DFT results

With PBE+D3(BJ), we obtain for SnSSe (P2/m, no. 10) (+1% strain applied along the [001] axis) (remark: doubtful) an average high-frequency dielectric constant of 10.33 and a polarization-averaged long-wavelength refractive index of 3.214.